orthorhombic In4GaTe4Se (100) in Imm2, thickness t = 8.5 Å by BEEF-vdW → average DOS within approximately ±0.2 eV of the Fermi level 0.445 states/eV per atom
orthorhombic V2Pd3 (001) in Cmcm, thickness t = 8.7 Å by MS-B86bl → average DOS within approximately ±0.2 eV of the Fermi level 1.077 states/eV per atom
monoclinic In2Al in C2/c by MGGAC → average DOS within approximately ±0.2 eV of the Fermi level 0.421 states/eV per atom
tetragonal ZrNb2N in P4/nmm by HISS → average DOS within approximately ±0.2 eV of the Fermi level 0.526 states/eV per atom
SrAg2GaSi in I4mm, (100) surface, 4.4 Å film by hybrid DFT (HSE06) (remark: doubtful) → average DOS within approximately ±0.2 eV of the Fermi level 0.333 states/eV per atom
rhombohedral dimolybdenum carbide (Mo2C) in R-3m, (11-20) slab, thickness t = 8.9 Å by HISS → average DOS within approximately ±0.2 eV of the Fermi level 0.492 states/eV per atom
tetragonal ordered Ba0.5Sr0.5 (001) in I41/amd, thickness t = 9.6 Å by DFT (PBEsol) → average DOS within approximately ±0.2 eV of the Fermi level 1.422 states/eV per atom
orthorhombic Pd5Te (010) in Cmmm, thickness t = 11.5 Å by DFT (r2SCAN) → average DOS within approximately ±0.2 eV of the Fermi level 0.620 states/eV per atom